r2SCAN+D4 gives Ba2CaO3 [C2/c] a volume of 20 Å³/atom.
HSE06 gives AlSc2N3 [#139] (under 1.5 GPa) a calculated smallest direct gap of 1.449 eV.